Simulation summary

Li4OI2 [I4/mmm, no. 139] | r2SCAN+rVV10 | bulk modulus B: 24 GPa
AgMg2GaS4 [I-42m, no. 121] | DFT-r2SCAN | bulk modulus B: 63 GPa
Co4Ni3 [P63/m, no. 176] | DFT-PBEsol | bulk modulus B: 239 GPa
double perovskite Ba2NiWO6 | DFT-r2SCAN | bulk modulus B: 145 GPa
Mg7SiN6 [Ibam, no. 72] | DFT-r2SCAN | bulk modulus B: 130 GPa
EuMoO4 [I41/a] | r2SCAN+U | bulk modulus B: 76 GPa
MoPd7 [I4/mmm, no. 139] | DFT-r2SCAN | bulk modulus B: 199 GPa
Zr3Rh [I-42m, no. 121] | DFT-r2SCAN | bulk modulus B: 116 GPa
α-V2O5 [Pmmn] | DFT-r2SCAN | bulk modulus B: 65 GPa; vs lab value: bulk modulus = 50 GPa
ZnAu2F8 [P21/c, no. 14] | DFT-r2SCAN | bulk modulus B: 26 GPa
Bi5Cu4S10 [C2/m, no. 12] | DFT-r2SCAN | bulk modulus B: 49 GPa
ScPd2In2 [P-3m1, no. 164] | DFT-r2SCAN | bulk modulus B: 107 GPa
Ag13In2 [P-1, no. 2] | DFT-r2SCAN | bulk modulus B: 97 GPa
NbPt2Zn [P4/mmm, no. 123] | DFT-r2SCAN | bulk modulus B: 217 GPa
Sc2MgO [P63/mmc, no. 194] | DFT-r2SCAN | bulk modulus B: 83 GPa
Y2InSe [Cmcm, no. 63] | r2SCAN+rVV10 | bulk modulus B: 73 GPa
Zr2As3Se [P4mm] | DFT-r2SCAN | bulk modulus B: 116 GPa
Ca5Pd2Bi [I4/mcm] | DFT-r2SCAN | bulk modulus B: 38 GPa
InV3O9 [C2/c, no. 15] | r2SCAN+U | bulk modulus B: 33 GPa
Sr3MnRuO7 [I4mm, no. 107] | DFT-r2SCAN | bulk modulus B: 152 GPa
La3RhIr [C2/m, no. 12] | DFT-r2SCAN | bulk modulus B: 56 GPa
Y4SeS2 [R-3m, no. 166] | DFT-r2SCAN | bulk modulus B: 77 GPa
Fe4Pd [Fmmm, no. 69] | DFT-r2SCAN | bulk modulus B: 175 GPa
Ca7MgIr16O48 [P-1] | DFT-r2SCAN | bulk modulus B: 112 GPa
Sc5Co [C2/m] | DFT-r2SCAN | bulk modulus B: 60 GPa
KErW2O8 [C2/c] | DFT-r2SCAN | bulk modulus B: 107 GPa
InSiSe3 [R-3, no. 148] | r2SCAN+rVV10 | bulk modulus B: 33 GPa
Hf2TaC2 [C2/c, no. 15] | DFT-r2SCAN | bulk modulus B: 205 GPa
Sn5Se2I6 [C2/m] | r2SCAN+rVV10 | bulk modulus B: 21 GPa
β-GaO(OH) | DFT-r2SCAN | bulk modulus B: 153 GPa
Y3GeN2 [P63/mmc, no. 194] | DFT-r2SCAN | bulk modulus B: 125 GPa
V4GaN2 [Cmcm, no. 63] | DFT-r2SCAN | bulk modulus B: 209 GPa